Calculated properties

Calculations on the (10-10) surface of Sc3Pt2 [P-3m1] (15.7 Å film) with r²SCAN yield a ⟨dNN⟩ of 2.705 Å, a geometric slab thickness excluding atomic radii of 14.26 Å and a shortest nearest-neighbor distance of 2.630 Å.